Computed values

compound & space group & functional & result \\
\hline
triclinic Ge$_7$Si$_{25}$ & No. 1 & r2SCAN & formation energy per atom 0.01 eV/atom \\
trigonal silver chromium oxide Ag$_2$CrO$_2$ & No. 164 & HSE06 & calculated bandgap 0.00 eV \\
tetragonal platinum copper germanide Pt$_7$CuGe$_2$ & No. 139 & r2SCAN & formation energy per atom -0.29 eV/atom \\
tetragonal strontium rhodium palladium antimonide Sr$_2$RhPd$_4$Sb$_3$ & No. 115 & r2SCAN & R at λ = 450 nm 32 %; R at λ = 550 nm 52 %; R at λ = 633 nm 60 %; R at λ = 650 nm 61 % \\